crystal	symmetry	functional	platinum electric field gradient (V_zz) [×10²¹ V/m²]
cubic PtCa₄	Pm-3m	r2SCAN	0.00